Computed values

| Formula | Symmetry | System | Method | Result | experiment |
|---|---|---|---|---|---|
| TaNb2WGa2 | P4mm | 1 + 1 superlattice | OFR2 | optical reflectance for 589 nm light 53.43 %; real part of the complex refractive index at 589 nm 3.862; extinction coefficient κ (λ = 589 nm) 3.087; real part of the complex refractive index at 193 nm 1.755; extinction coefficient κ (λ = 193 nm) 2.940 | - |
| AlAs | P42/mnm | - | HSE06 | energy at which optical absorption first reaches 10 per micrometre 3.475 eV; optical reflectance for 589 nm light 24.61 %; real part of the complex refractive index at 589 nm 2.969; extinction coefficient κ (λ = 589 nm) 0.000; real part of the complex refractive index at 193 nm 2.074; extinction coefficient κ (λ = 193 nm) 2.729 | AlAs (zincblende, F-43m): refractive index 3.2 (298 K) |
| Mo2CoNi | Pmm2 | - | r2SCAN | formation energy from the elements 0.1 eV atom⁻¹ | - |
| MgZnS2 | P3m1 | m/n superlattice, m = 1, n = 1 | BLYP+U | mean atomic volume 23 A^3/atom | - |
| Hf4ZrTiN2 | Cmmm | m/n superlattice, m = 1, n = 1 | PET-OMAD-S (machine-learned potential) | G_VRH 38.29 GPa; E_Hill 104.7 GPa; Poisson's ratio (Voigt–Reuss–Hill average) 0.367; polycrystalline P-wave velocity 4.075 km s⁻¹; vt (polycrystal) 1.866 km s⁻¹; elastic Debye temperature θD 245.3 K | - |
| CuAuNiSn2 | P3m1 | - | PET-OMat-S (machine-learned potential) | G_VRH 17.81 GPa; E_Hill 50.34 GPa; elastic constant C11 118.6 GPa; elastic constant C12 101.9 GPa; elastic constant C13 67.40 GPa; elastic constant C33 159.8 GPa | - |
| CaCdGa3 | I-4m2 | - | r2SCAN | density ρ 5.746 g cm⁻³; mean nearest-neighbour distance 2.705 Å; a 4.319 Å; c-axis length 11.21 Å; average distance from Cd to its 4 nearest neighbors 2.676 Å | - |
| Co4ZrTiSi4 | Pmmn | m/n superlattice, m = 2, n = 2 | PET-OMat-S (machine-learned potential) | formation energy from the elements -0.7 eV atom⁻¹ | - |
| SnSeS | P3m1 | 4 + 4 superlattice | GLLB-SC | directionally averaged hole effective mass (harmonic mean) 0.576 m_e | - |
| Cu4SnGeS2Te4 | Pmn21 | 2 + 2 superlattice | PBEsol | calculated Eg 0.0 eV | - |
| MgNbFeCo | P4/nmm | m/n superlattice, m = 1, n = 1 | r2SCAN | elastic Debye temperature θD 525.5 K | - |
| TiNbNi2Cu2 | P-3m1 | - | BEEF-vdW | electronic density of states near the Fermi level (within about 0.4 eV) 0.934 states/eV per atom | - |